compound  symmetry  case  theory  remark  result
Y2O2ClI  P4mm  -  DFT-HSE06  -  computed lowest direct bandgap 4.823 eV
La2NiZn  Amm2, No. 38  under biaxial strain of -1.5% in the (001) plane  DFT-PBEsol  -  near-Fermi-level density of states (DOS, window half-width ≈ 0.2 eV) 1.082 states/eV per atom; average Fermi velocity 2.359 10⁵ m/s; ΔE vs. the undeformed cell 2.000 meV per atom; ⟨σ_∥⟩ (tension positive) -0.728 GPa
InGaSe2  P3m1  -  PET-OMat-S+D3(BJ) (machine-learned potential)  without LO-TO splitting  highest-frequency Γ mode without LO–TO splitting 261 cm-1
C5P4  R3c, No. 161  under 0.5 GPa pressure  r2SCAN+D3(BJ)  -  volume strain ε_V -6.011 %
In3AlO6  P-6m2, No. 187  +0.8% uniaxial deformation along [11-20]  DD-r2SCANH  -  computed band gap 3.6 eV
gallium monochloride (GaCl)  Cmcm, No. 63  +0.8% uniaxial deformation along [001]  HSE06+D3(BJ)  doubtful: it relaxed to a cell whose proportions differ from the given one's by over 8%  volume 25 Å³ per atom
YInSc2Te2  P4mm, No. 99  -  PET-OMat-S (machine-learned potential)  -  E_form -0.6 eV per atom
Al5P4Sb  R3m, No. 160  under biaxial strain of -0.5% in the (0001) plane  HSEsol  -  computed band gap 0.4 eV
Ir3In2Al  P4/mmm, No. 123  -  DFT (LDA)  -  computed band gap 0.0 eV
HgCd4SeTe4  R3m, No. 160  under biaxial strain of +0.75% in the (0001) plane  DFT-PBEsol  -  lowest optical phonon frequency at Γ (imaginary shown as negative) 18.31 cm-1
Cs4Si2As3P  Cm, No. 8  -  r2SCAN+D4  doubtful: it includes the strain energy of another functional's geometry  E_form -0.6 eV per atom
SnSi9  Imm2  -  DFT-PBEsol  -  volume 21 Å³ per atom
B2NP  P3m1, No. 156  under biaxial strain of +3% in the (10-10) plane  N12  without LO-TO splitting  highest-frequency Γ mode without LO–TO splitting 898 cm-1
YPt4Ag  F-43m, No. 216  -  N12-SX  -  near-Fermi-level density of states (DOS, window half-width ≈ 0.2 eV) 0.493 states/eV per atom
Mg2Zn2S3Te  Amm2, No. 38  under 1 GPa pressure  DFT-r2SCAN  -  lowest optical phonon frequency at Γ (imaginary shown as negative) 51.70 cm-1
CoPt3O6  Cmmm  at 4 GPa  SevenNet-0 (machine-learned potential)  not the ground state; without LO-TO splitting  highest-frequency Γ mode without LO–TO splitting 701 cm-1
SbNS2F6  C2/m, No. 12  under 2 GPa pressure  HSE06+D3(BJ)  -  computed band gap 3.4 eV
Hf2SnSiO8  I-4m2, No. 119  -  revTPSS  -  E_form -2.8 eV per atom
TiRhNiCu  Pmmm, No. 47  -  DFT-PBEsol  -  E_form -0.5 eV per atom
Sc2CdSi2  P4/mbm, No. 127  -  DFT-HSE06  -  lowest optical phonon frequency at Γ (imaginary shown as negative) 69.65 cm-1
Zn5S3TeSe  P1, No. 1  -  DD-r2SCANH  -  computed band gap 3.2 eV
Pd2Au2Zn  I4/mmm  -  BEEF-vdW  -  E_form -0.3 eV per atom
Ti2Ge  I4/mmm, No. 139  -  DFT-r2SCAN  -  ρ × λ parallel to the c axis 13.50 10⁻¹⁶ Ω m²; total energy with respect to the P-62m structure 41.56 meV per atom
Pd6In3Ti2Ga  Cmmm, No. 65  -  DFT-PBEsol  -  Debye temperature from elastic wave velocities 280.8 K